Calculated properties

Calculations on YbIrSi [Pnma, No. 62] with DFT (r2SCAN) yield a states at the Fermi level of 1.54 per eV per atom.
With DFT (r2SCAN), we obtain for TaV3Mo8 [Cmmm, No. 65] a states at the Fermi level of 0.57 per eV per atom.
With DFT (r2SCAN), we obtain for Ti3Fe4Al [P4/mmm] a states at the Fermi level of 0.35 per eV per atom.
With r2SCAN+U, we obtain for CsNiTc2O8 [P-1, No. 2] a states at the Fermi level of 0.38 per eV per atom.
Calculations on Ag4Zn3Al2 [P-1, No. 2] with DFT (r2SCAN) yield a states at the Fermi level of 0.21 per eV per atom.
With DFT (r2SCAN), we obtain for Sr3YB24 [Pmmm, No. 47] a states at the Fermi level of 0.047 per eV per atom.
With DFT (r2SCAN), we obtain for Nb2MnRh3 [Cmmm] a states at the Fermi level of 0.54 per eV per atom.
Calculations on YCoSn2 [Immm, No. 71] with DFT (r2SCAN) yield a states at the Fermi level of 0.41 per eV per atom.
Calculations on Ba4In6Bi7 [Im-3m, No. 229] with r2SCAN+rVV10 yield a states at the Fermi level of 0.28 per eV per atom.
Calculations on LaMoPO [P4/nmm, No. 129] with DFT (r2SCAN) yield a states at the Fermi level of 0.31 per eV per atom.
With DFT (r2SCAN), we obtain for Pd7S4 [P2_12_12, No. 18] a states at the Fermi level of 0.42 per eV per atom.
Calculations on Au2GaGe [R3m, No. 160] with DFT (r2SCAN) yield a states at the Fermi level of 0.38 per eV per atom.
Calculations on AgSnSi2Te6 [C2/c, No. 15] with r2SCAN+rVV10 yield a states at the Fermi level of 0.43 per eV per atom.
Calculations on HfNb2Pd [P4mm, No. 99] with DFT (r2SCAN) yield a states at the Fermi level of 0.77 per eV per atom.
Calculations on Pd2Au6Sn [P4_2/mnm, No. 136] with DFT (r2SCAN) yield a states at the Fermi level of 0.35 per eV per atom.
With DFT (r2SCAN), we obtain for TiPd3Zn [C2/c, No. 15] a states at the Fermi level of 0.45 per eV per atom.